Computed values

amorphous InGaZnO4 of low density (5.24 g/cm³), In atom (neighbours O at 2.12, 2.13, 2.14, 2.17 and 2.20 Å; nearest metal In at 3.23 Å; 3.73 Å from the defect) at an O vacancy (charge +1; the missing O was bonded to 2 Ga and 1 Zn; nearest metals Ga at 1.8 Å, Zn at 2.1 Å, Ga at 2.5 Å, In at 3.4 Å and In at 3.7 Å) by HSE06 on r2SCAN geometries (remark: not checked against measurements; a learned potential made the glass; this method's Ga and In couplings were 30 to 70% too small in two measured radicals; the isotropic part lacks core polarization; this form is never the stable one in HSE06) → isotropic ¹¹⁵In hyperfine coupling 41.9 MHz, principal ¹¹⁵In hyperfine value (smallest in size) 40.3 MHz, principal ¹¹⁵In hyperfine value (middle in size) 40.9 MHz, principal ¹¹⁵In hyperfine value (largest in size) 44.5 MHz